DFT results

When palladium phosphide sulfide (PdPS) (space group P21/c, #14) is calculated with r2SCAN meta-GGA, the ε∞ is 14.90, the lowest optical phonon frequency at Γ is 65 cm⁻¹, the wavenumber of the highest vibrational mode at the Brillouin zone center with TO–LO splitting is 488 cm⁻¹ and the polar coupling factor 1/ε(∞) − 1/ε(0) is 0.0063.

We ran r2SCAN meta-GGA on chalcopyrite InAlAs2 (space group I-42d) and found that its ε∞ is 9.80.

When rutile-type iridium oxide is calculated with r²SCAN, from the optical spectrum, the plasma frequency of the Drude term is 3.92 eV.

We ran r2SCAN meta-GGA on HfCuAl2 (space group P4/mmm) and found that its theoretical density is 7.76 g/cm^3, its energy above the convex hull of competing phases is 62 meV per atom, its cohesion energy is 4.75 eV/atom and its DOS at the Fermi level is 0.32 per eV per atom.

When AuSe7SiY3 (space group P63, #173) (temperature: 300) is calculated with Boltzmann equation in PET-MAD, on a structure that the potential relaxed and DFT didn't, the wave-like tunneling fraction of κL at 300 K from the Boltzmann transport equation with a machine learning potential is 26 %, the four-phonon scattering rate normalized to the total rate for heat-carrying phonons at 300 K (BTE with MLP force constants) is 7 %, the MLIP-BTE mean free path Λ50 at 50% thermal conductivity accumulation at 300 K is 15.3 nm, the lattice thermal conductivity κa at 300 K (Boltzmann transport, ML potential) is 0.81 W/mK, the lattice contribution to the thermal conductivity along b at 300 K (Boltzmann transport, ML interatomic potential) is 0.81 W/mK and the lattice thermal conductivity along [001] at 300 K obtained by solving the BTE with MLIP force constants is 1.11 W/mK.

We ran r2SCAN meta-GGA on northupite (C2ClMgNa3O6) and found that its static relative permittivity is 5.6.

We ran HSE06 hybrid DFT on Li5ZrTaO7 (space group C2/m) and found that its enthalpy of formation is -2.69 eV/atom.

We ran r2SCAN meta-GGA on Ca4Ga3Si5 (space group P-6m2, #187) and found that its theoretical density is 3.34 g/cm^3, its energy above the convex hull of competing phases is 24 meV per atom and its DOS at the Fermi level is 0.35 per eV per atom.